Computed values

MgAuCl3 (R-3), on the lattice of MgAgCl3
functional: hybrid DFT (HSE06)
computed bandgap: 3.71 eV

CaGe2O5 (P-1)
functional: r2SCAN0
computed bandgap: 5.72 eV

orthorhombic zirconium titanium selenide (Zr₃TiSe₈) (Cmmm)
functional: SCAN
computed bandgap: 0.15 eV

tetragonal CaTiO₃
functional: PBE0
computed bandgap: 4.55 eV
experiment: CaTiO3 (Pnma): band gap 3.5 eV (powder)

Ti2CuAl2 (I4mm), +2% biaxial strain in the (001) plane
functional: DFT (LDA)
computed bandgap: 0.00 eV

hexagonal Zr₄InSiC₂ (P-6m2)
functional: HSE03
computed bandgap: 0.00 eV

tetragonal Zn₅SeTe₄ (I-4)
functional: DD-PBE0
computed bandgap: 1.80 eV

monoclinic C₆H₅ClN₂O₂ (Pc), at 2 GPa
functional: rev-vdW-DF2
computed bandgap: 1.19 eV

orthorhombic Ir₃Fe₃Ni intermetallic (Cmcm)
functional: PBEsol+DMFT
computed bandgap: 0.00 eV

ZrSnPt3Se10 (P3m1), -0.8% biaxial strain in the (0001) plane
functional: HSE06+D3(BJ)
computed bandgap: 0.00 eV

rhombohedral NiCu₄Al₂ intermetallic (R-3m), +2.4% uniaxial strain along [11-20], other dimensions held
functional: PBEsol+DMFT
computed bandgap: 0.00 eV

monoclinic Tl₂SnF₂Cl₄ (C2/m), +1% biaxial strain in the (001) plane
functional: hybrid DFT (HSE06)
computed bandgap: 3.98 eV

orthorhombic CSe₂ (Cmce)
functional: rev-vdW-DF2
computed bandgap: 1.73 eV

monoclinic Mg₂Ni₂Ga₃ intermetallic (C2/m)
functional: TM
computed bandgap: 0.00 eV

L12 LaPd₃
functional: rVV10
computed bandgap: 0.00 eV
experiment: band gap 0 eV (a metal, no gap)

K2CuAuCl6 (I4/mmm)
functional: hybrid DFT (HSE06)
computed bandgap: 0.64 eV

tetragonal cobalt boride (Co₂B) (I4/mcm), spins alternating (001) planes
functional: DFT (LDA)
computed bandgap: 0.00 eV
experiment: Co2B (I4/mcm): band gap 0 eV (a metal, no gap)

orthorhombic lanthanum oxide (La₂O₃) (Pnma), +0.5% biaxial strain in the (100) plane
functional: hybrid DFT (HSE06)
computed bandgap: 3.89 eV
experiment: unstrained La2O3 (P-3m1): band gap 5.4 eV

orthorhombic vanadium tungsten oxide (VW₃O₈) (Immm), -3.6% uniaxial strain along [001]
functional: hybrid DFT (HSE06)
computed bandgap: 0.00 eV

rhombohedral yttrium scandium nitride (YSc₄N₅) (R-3m), +2% uniaxial strain along [1-100]
functional: r2SCAN+rVV10
computed bandgap: 0.29 eV

L12 TiAl₃, -3% uniaxial strain along [110]
functional: GW (G0W0 from PBE)
computed bandgap: 0.00 eV
experiment: unstrained TiAl3 (phase not stated): band gap 0 eV (metallic, no gap)

triclinic C₁₀H₁₈Br₂N₄S₂Sn (P-1), -1.2% uniaxial strain along [010]
functional: optB88-vdW
remark: doubtful: the cell's symmetry or starting geometry may have kept it from a lower structure
computed bandgap: 3.48 eV

Co5AlCu (I4mm)
functional: EV93
computed bandgap: 0.00 eV

orthorhombic Pt₁₀SnPb intermetallic (Pmmm)
functional: HISS
computed bandgap: 0.00 eV

cubic Nb₆MnMg intermetallic (Pm-3), -2.4% uniaxial strain along [111], other dimensions held
functional: r2SCAN+SOC
computed bandgap: 0.00 eV

monoclinic CoNi₂Pt₃Al₆ intermetallic (Pm)
functional: hybrid DFT (HSE06)
computed bandgap: 0.00 eV

In4Sb3Se (Cmmm)
functional: WC
computed bandgap: 0.00 eV

hexagonal Pt₂Zn intermetallic (P6₃/mmc)
functional: DFT (r2SCAN)
computed bandgap: 0.00 eV

orthorhombic FePt₂Ni₃ intermetallic (Pmmm), at 4 GPa
functional: DFT-PBEsol
computed bandgap: 0.00 eV

monoclinic barium titanium tin oxide (Ba₂Ti₂SnO₈) (C2/m)
functional: r2SCAN+rVV10
computed bandgap: 3.07 eV

Pt3Al (Pm-3m), +1.6% biaxial strain in the (110) plane
functional: MN12-SX
computed bandgap: 0.00 eV

trigonal magnesium cerium nickel phosphide (MgCeNi₂P₂) (P-3m1)
functional: PBEsol+SOC
computed bandgap: 0.00 eV